Calculated properties

Titanium-site sodium in tetragonal NTi2 in #136 (element-rich limits at μi = μi(pure element) or where a vacancy formation energy reaches zero, other compounds neglected) was studied in PBEsol on r2SCAN geometries (remark: not checked against measurements), where its Na impurity formation energy in the Ti-rich limit, referenced to bulk Na equals 3.98 eV and its Na impurity formation energy in the N-rich limit, referenced to bulk Na equals 1.77 eV.
Within hybrid DFT (HSE06), F on O's site next to Fe on Ga's site in β-Ga2O3 in C2/m (charge 0, spin 2, on the O site with 3 Ga at a mean 1.91 Å and the Ga site with 6 O at a mean 2.00 Å, about C1 symmetry, nucleus: F with 2 Ga at 1.90 to 2.13 Å and 1 Fe at 2.26 Å, part of the defect, 2.26 Å from the atom with the most spin) (remark: in a test radical the isotropic part was over 25% off the all-electron value) is found to have a ¹⁹F isotropic hyperfine interaction A_iso of 61.4 MHz and an anisotropic ¹⁹F hyperfine constant b (A∥ = a + 2b) of 12.6 MHz.
Within RPBE on rescaled r2SCAN geometries, a free-standing 0.58 nm diameter [2-1-10] nanowire of Pt2Al3 in P-3m1 (7 atoms per repeat, as Al4Pt3) (remark: not checked against measurements) is found to have an energy per atom relative to the bulk crystal at 0 K (excess atoms referenced to Pt metal) of 1.015 eV/atom and a nominal-area surface energy γ (0 K, excess atoms at the chemical potential of bulk Pt metal) of 1.44 J m-2.
Interstitial P in beta-Si3N4 in P63/m (charge +2, 1 unpaired electron, no free-carrier scattering, averaged over directions) was studied in PBEsol (partly with r2SCAN force constants) + T-matrix and Boltzmann transport (remark: the same calculation in r2SCAN missed its lab check on dopants that give free carriers; the defect's scattering is probably a little low; leaves out scattering by the defect's spin or reorientation; this method makes the pure crystal's conductivity far too high), where its κ_lat(300 K) at a defect concentration of 1×10¹⁷ cm⁻³ equals 163 W/m-K, its lattice thermal conductivity κL (300 K, 1e18 defects/cm³) equals 160 W/m-K, its κL at 300 K with 1 × 10¹⁹ defects/cm³ equals 144 W/m-K, its κL at 300 K with 1 × 10²⁰ defects/cm³ equals 85.4 W/m-K and its lattice part of the thermal conductivity at 300 K with 1 × 10²¹ defects per cm³ equals 31.2 W/m-K.
Within r2SCAN ΔSCF on r2SCAN+rVV10 geometries, a C atom (bonded to H and 2 C, and to Cu of the surface; one of 3 alike) of intact adsorbed Ru(EtCp)2 on adsorbate-free Cu (100) facet (coverage = 0.99/nm2) (remark: not checked against measurements; partly dissociated, with a bond stretched by over 18%) is found to have a core-level C 1s binding-energy shift (relative to C bonded to H, 2 C and Ru in gaseous Ru(EtCp)2, a mean over 3 such atoms, after adding the adsorbate-free surface's work function) of -0.93 eV, an initial-state part of the C 1s shift (relative to C bonded to H, 2 C and Ru in gaseous Ru(EtCp)2, a mean over 3 such atoms, after adding the adsorbate-free surface's work function) of 1.31 eV and a final-state (screening) part of the C 1s shift (relative to C bonded to H, 2 C and Ru in gaseous Ru(EtCp)2, a mean over 3 such atoms, after adding the adsorbate-free surface's work function) of -2.24 eV.
a shorted FeCAP made of (001)-oriented Pca21 Hf0.5Zr0.5O2 and Mo(110) electrodes (8 cation planes, ordered alloy, bcc Mo strained to fit the film, single-domain abrupt model, P vs cubic fluorite, top-interface electrode layer of Ti instead of Mo, P↓ away from the top) was studied in PBEsol on r2SCAN+rVV10 geometries (remark: not checked against measurements), where its through-thickness electric field in the film (positive along P, negative against it) equals 2.9 MV/cm.
Al(CH3)2* → Al(CH3)* + CH3* on the Al/Co-terminated CoAl(110) surface with 14.3 preadsorbed Al atoms/nm² (slab area 0.91 × 10⁻¹⁴ cm² per cell) was studied in r2SCAN+rVV10//rev-vdW-DF2 (remark: the same calculation in rev-vdW-DF2 missed its lab check on clean surfaces' barriers; an adsorbed state may be short-lived; no saddle, as the path falls straight to the products; the slab's lower magnetic state isn't used; the top lies below the separated reactants or products), where its barrier along the proposed path, relative to the adsorbed reactant equals -0.09 eV.
Within TASK on r2SCAN geometries, In-site-doped In2O3 (Ia-3) with [Mn]/([Mn] + [In]) = 3.12% (9.5×10²⁰ cm⁻³) (neutral dopant in a periodic supercell, site coordinated by 6 O, undoped r2SCAN lattice parameters, site symmetry 2, without SOC) (remark: not checked against measurements; another form is close in energy, and other methods may prefer it) is found to have a theoretical centroid of the second-lowest majority-spin impurity band in the band gap, measured from the valence band maximum of 0.96 eV, a theoretical E_min − E_VBM of the second-lowest majority-spin impurity band in the gap of 0.94 eV, a theoretical top of the second-lowest majority-spin impurity band in the band gap, measured from the valence-band maximum of 0.97 eV, a filling of the second-lowest majority-spin dopant-induced band in the gap of 100 %, a Mn character of the second-lowest majority-spin impurity band in the band gap of 46 % and a site-projected weight on the neighbors of Mn (second in-gap impurity band from the bottom, majority spin) of 42 %.
An aluminum–copper defect pair (Al_Hf–Cu_i) in monoclinic HfO2 (charge +1, spin 1/2, about C1 symmetry, nucleus: Al with 5 O at 1.79 to 2.13 Å and 1 Cu at 2.49 Å, part of the defect, 2.49 Å from the atom with the most spin) was studied in DD-PBE0 on HSE06 geometries (remark: the isotropic part lacks core polarization), where its ²⁷Al isotropic hyperfine coupling constant equals -5.72 MHz and its ²⁷Al dipolar hyperfine coupling b (A∥ = a_iso + 2b) equals 0.74 MHz.
Within r2SCAN+rVV10 on r2SCAN geometries, an extra titanium atom in porous organosilicate glass (SiCOH) with a 2:3 methyl-to-Si ratio (q = +1 e, averaged over the simulation cells) (remark: not checked against measurements; the glass is a bond-switching model; a lower path may be missing; an electronic state is unsure) is found to have a ΔE‡ for 10 Å migration from the lowest-energy site of 1.86 eV.
Within ωB97M-V//ωB97X-D3(BJ), gaseous Mo(NH2NH)Cp2Cl is found to have a spin multiplicity M of the ground electronic state of 1.
amorphous InGaZnO4 (quenching rate = 270 K/ps) with one O atom replaced by Cl (charge +1, as a chloride ion, with Cl bonded to Ga at 2.32 Å, Ga at 2.33 Å, In at 2.93 Å) was studied in DFT (r2SCAN) (remark: a learned potential made the glass), where its harmonic wavenumber of the highest localised defect vibration (host immobilised) equals 314 1/cm and its q_Bader of that Cl equals -0.63 e.
Within RPBE, diffusion of the pair of substitutional Mo and a vacancy on Al sites along the Σ5 (310)[001] symmetric tilt grain boundary in CsCl-type IrAl (remark: not checked against measurements; not relaxed in its magnetic state) is found to have a defect segregation energy, E_seg, from the IrAl bulk to the boundary (negative for attraction) of -1.35 eV.
a shorted capacitor of tetragonal (P4mm) BaTiO3 (001) between Pt(001) electrodes (17 cation planes thick, ending in TiO2, fcc Pt strained to fit the film, abrupt single-domain model, with Hf in place of all the outermost cations at its top interface, polarized toward the top interface, reached by spontaneous reversal from the opposite polarity) was studied in spin-polarized r2SCAN+rVV10 on geometries relaxed without spin (remark: the same calculation in HSE06 missed its lab check), where its n-type Schottky barrier with polarisation pointing away from the interface equals 0.40 eV, its electron Schottky barrier height with polarization pointing toward the interface equals 0.58 eV, its hole SBH at the interface on the tail side of the polarization vector equals 1.83 eV and its hole barrier Φh at the interface with positive bound polarization charge equals 1.65 eV.
A Ga atom (bonded to 5 O; 1.99 Å from the defect) at an O vacancy with one H 3.4 Å away (charge +1; as H on metal; the missing O was bonded to 1 In and 3 Ga; the metals nearest to the vacant site are Ga at 1.8 Å, Ga at 2.0 Å, Ga at 2.2 Å, In at 2.7 Å and Ga at 3.3 Å) in amorphous In-Ga-O with In:Ga = 1:2 was studied in DFT (r2SCAN) (remark: such values missed their lab check; a learned potential made the glass; the sign means little, as η is near 1), where its ⁷¹Ga quadrupolar coupling constant C_Q equals -25.1 MHz and its η (EFG) equals 0.97.
Within DFT (r2SCAN), cubic BN (F-43m) with O on 1.56% of the N sites (1.3×10²¹ cm⁻³) (periodic array of neutral dopants, at the undoped r2SCAN lattice, no spin-orbit coupling) (remark: not checked against measurements; the mass is rough, as the band is strongly mixed) is found to have a Fermi-surface band velocity as a fraction of the undoped band's, corrected for folding by the dopant superlattice of 0.97.
An O atom (bonded to 1 In, 1 Ga and 2 Zn at 1.84 to 2.54 Å) in a-InGaZnO (In:Ga:Zn = 2:1:3) (undefected host, quenched structure no. 3) was studied in DFT (r2SCAN) (remark: such values missed their lab check; a learned potential made the glass), where its nuclear quadrupole coupling constant C_Q of ¹⁷O equals 2.99 MHz and its η (EFG) equals 0.47.
Germanium-site zinc in alpha-quartz GeO2 in #152 was studied in hybrid DFT (HSE06) (remark: this charge state isn't settled), where its shortest Zn–O bond length, q = +3 equals 1.85 Å and its Δr(Zn) from the lattice site, q = +3 equals 2.26 Å.
P at a subsurface interstitial site of Si-terminated PtSi(011) (axis convention b < a < c, θ(P) = 1.3 nm⁻², preferred site 0–2.37 Å deep) was studied in RPBE on rescaled rev-vdW-DF2 geometries (remark: the same calculation in rev-vdW-DF2 missed its lab check on pure metals; metastable, as a structure with a displaced host atom lies over 1 eV lower), where its absorption energy of P relative to PH3(g) − 3/2 H2(g) (negative = exothermic) equals 2.54 eV and its ΔE relative to on-surface P equals 2.52 eV.
Within PBE0-D3(BJ)//ωB97X-D3(BJ), the Mo(CO)5···H2S precursor complex on the gas-phase oxidative-addition pathway to MoH(SH)(CO)5 (spin multiplicity 1) (remark: not checked against measurements) is found to have a H_rel (298 K, separated reactants as zero) of -101.6 kJ mol⁻¹.
Within DFT (r2SCAN), Ag(H) Σ11 (113)/[1-10] symmetric tilt grain boundary, fcc Ag host with H at the boundary (solute coverage of one atom per 0.70 nm²) (remark: this method missed its lab check) is found to have a segregation energy from interstitial solution in bulk silver to the energetically most favourable site (negative if bound) of -0.08 eV.
A C atom (in C2HCoO2; bonded to O and Co; one of 2 alike) of the adsorbed product of the step Si-H* + CoCp(CO)2 → Si-Co(CO)2* + CpH on (2×1)-reconstructed Si(100) surface with each dimer atom capped by one H (coverage = 0.85/nm2) was studied in PBEsol ΔSCF on r2SCAN+rVV10 geometries (remark: not checked against measurements; the product may have lower forms; less sure, as electrons probably drifted into a level that the hole pulls down), where its core-level C 1s binding-energy shift (relative to C bonded to O and Co in gaseous CoCp(CO)2) equals -2.02 eV.
the redox pair [TiF3(H2O)3]⁺/[TiF3(H2O)3]⁰ (aqueous, n = 1) was studied in ωB97M-V/SMD//B3LYP-D4 with no outer waters and a literature proton hydration energy (remark: this method missed its lab check; the method's mean absolute error on like measurements is 0.49 V), where its standard reduction potential vs. SHE equals 0.37 V.
Within binary-encounter-Bethe (BEB) theory on G0W0 levels//ωB97X-D3(BJ), gaseous Hf(OH)2 (name: dihydroxohafnium) (remark: not checked against measurements) is found to have a σ_ion (total, electron impact, 8 eV) of 0.621 Å², a σ_ion (total, electron impact, 10 eV) of 1.56 Å², a σ_ion (total, electron impact, 12 eV) of 2.30 Å², a σ_ion (total, electron impact, 15 eV) of 3.70 Å², a σ_ion (total, electron impact, 20 eV) of 5.66 Å² and a σ_ion (total, electron impact, 30 eV) of 7.95 Å².
Within r2SCAN + T-matrix and Boltzmann transport, a copper interstitial defect in rutile O2Sn in #136 (q = +2, S = 1/2, n_def = 1 × 10²⁰ cm⁻³, no scattering by free electrons or holes) (remark: this method missed its lab check on dopants that give free carriers; the defect's scattering is probably a little low; leaves out scattering by the defect's spin or reorientation) is found to have a mean inverse phonon lifetime at 1.5 THz from defect-induced force-constant changes alone of 3.5 ns⁻¹, a mean inverse phonon lifetime at 2 THz from defect-induced force-constant changes alone of 14 ns⁻¹, a mean inverse phonon lifetime at 3 THz from defect-induced force-constant changes alone of 88 ns⁻¹, a mean inverse phonon lifetime at 4 THz from defect-induced force-constant changes alone of 75 ns⁻¹, a mean inverse phonon lifetime at 6 THz from defect-induced force-constant changes alone of 110 ns⁻¹ and a mean inverse phonon lifetime at 8 THz from defect-induced force-constant changes alone of 120 ns⁻¹.
Within rev-vdW-DF2, the band of the antisymmetric Si-Cl stretch of Cl bonded to Si (the lower in wavenumber of 2 such; one mode per cell) at the reacting site after the step O-H* + SiCl4 → O-SiCl3* + HCl on a-SiO2 (4.1 OH/nm²) (computational cell 1.5 nm² in area) (remark: such values missed their lab check in r2SCAN+rVV10; one small patch, and a learned potential made the glass; the product may have lower forms) is found to have a band position (harmonic approximation) of 574 1/cm.
A free-standing 1.83 nm thick (100) film of TaP in I41md (11 atomic layers) was studied in DFT (r2SCAN) (remark: magnetic here, unlike the bulk, perhaps spuriously), where its separation of atomic planes 1 and 2 from the top after relaxation equals 1.580 Å, its separation of atomic planes 2 and 3 from the top after relaxation equals 1.694 Å and its separation of atomic planes 3 and 4 from the top after relaxation equals 1.658 Å.
V at the coincidence interface of Ru(0001) with β-Si3N4(0001) (areal solute density 1/1.58 nm⁻², commensurate 25:3 surface cells, θ = 30°, ε(Si3N4) = 2.6%, 2.6%) was studied in DFT (PBEsol) (remark: the same calculation in r2SCAN missed its lab check; an idealized interface, with no sites tried inside the Si3N4; the fracture surfaces are metastable), where its Rice-Wang strengthening energy per solute atom (positive = strengthening, negative = embrittling), solute remaining on the Ru surface equals 0.08 eV.
Within LAK on r2SCAN geometries, an O atom (bonded to 1 Ga and 2 Zn; 3.39 Å from the defect) at interstitial H (charge -1; as a hydroxyl; nearest metals Zn at 2.5 Å, Ga at 2.6 Å, Ga at 2.6 Å, Zn at 2.7 Å and Zn at 2.9 Å) in amorphous Ga-Zn oxide (Ga:Zn = 1:1) (remark: such values missed their lab check; a learned potential made the glass; metals trap two of the electrons) is found to have a nuclear quadrupole coupling constant C_Q of ¹⁷O of 3.46 MHz.
The reaction Ge-Se + H2O → Ge-OH + H-Se of one molecule with one Ge-Se bond in vitreous GeSe2 (at one 2.4 Å bond picked for a low product, with the attacked Ge bonded to 4 Se, and the leaving Se to 1 Se and 1 Ge at an angle of 108° to the bond) was studied in PBE0-D3(BJ) on r2SCAN+rVV10 geometries (remark: barely checked against measurements; a learned potential made the glass; probably about 0.2 eV too low, to judge by coupled cluster on molecules; a higher saddle may lie on the way), where its barrier height ΔE‡ relative to the infinitely separated molecule and glass equals 1.00 eV and its reaction barrier measured from the molecule's most stable state beside the bond equals 1.16 eV.
the reaction RhCp(CO)2* → Rh(cyclo[CCHCHCHCH])(CO)2* + H* on Rh(211) precovered with 1.7 (Cp) per nm² (1.78 nm² cell) was studied in harmonic transition-state theory on r2SCAN+rVV10//rev-vdW-DF2 (remark: the same calculation in rev-vdW-DF2 missed its lab check on clean surfaces' barriers; the layer rearranges into a higher form than its reference, and a lower one may exist; an adsorbate's ring lies on the surface, and has nearly left its metal; the search may have missed a lower arrangement of the layer; the barrier may be too low, as DFT didn't follow the whole path; DFT didn't follow the whole path; the saddle is mainly another motion than the bond's breaking; the slab's lower magnetic state isn't used; may be too fast, as any rise to the separated fragments isn't counted), where its lg(k_fwd/s⁻¹) at 200 °C equals 7.6, its lg(k_fwd/s⁻¹) at 300 °C equals 8.7 and its lg(k_fwd/s⁻¹) at 400 °C equals 9.4.
Within DFT (r2SCAN), hexagonal GaN (P63mc) with Ti substituting for 2.78% of the Ga atoms (1.2×10²¹ cm⁻³) (periodic array of neutral dopants, undoped r2SCAN lattice, site symmetry m, no SOC) (remark: not checked against measurements; another form is close in energy, and other methods may prefer it; dopant states pin the Fermi level, so the carrier count is an estimate) is found to have a mean energy of the minority-spin Ti d level in the conduction band above the valence band edge of 4.54 eV, a minority-spin Ti d resonant band minimum in the conduction band relative to the VBM of 3.97 eV, an upper edge of the minority-spin Ti d resonance in the conduction band relative to the VBM of 5.03 eV, a fractional occupation of the conduction-band Ti d level in the minority spin channel of 0.0 % and a share on Ti of the minority-spin Ti d level in the conduction band of 56 %.